r2SCAN run on oxygen-vacancy–nitrogen complex near the interface of an amorphous Hf₀.₅Zr₀.₅O₂ film on amorphous SiO₂, depth in a-Hf₀.₅Zr₀.₅O₂ = 1.2 Å, relative to interface 1 (remark: one site in one model; the passivant doesn't stay bonded at the defect; the defect moves or rebonds away from this site; includes a wider rearrangement of the stack; an unsure charge correction; the same calculation in HSE06 missed its lab check) finished: trap energy ET − EV for the +5/+4 transition, with respect to the a-Hf₀.₅Zr₀.₅O₂ valence band = 0.71 eV